Computed values

[PET-OMat-S (machine-learned potential)] V3Cr (P4/mmm, No. 123): bulk modulus = 185 GPa
[DFT-PBEsol] RbAlS2 (C2/c, No. 15): bulk modulus = 17 GPa